Simulation summary

crystal; case; method; remark; Bader charge of the attacked B [e]; Bader charge of the leaving N [e]; Bader charge of the molecule's Cl [e]; Bader charge of the transferred H [e]
non-crystalline sp² BN; reaction B-N + HCl → B-Cl + H-N of one molecule with one B-N bond, before reaction, with the molecule by one 1.44 Å bond chosen for a low TS, which joins the attacked B (3 N neighbours) and the leaving N (3 B neighbours, at 106° and 112° to the bond); r2SCAN+rVV10; the glass is a bond-switching model; 2.26; -2.22; -0.45; 0.38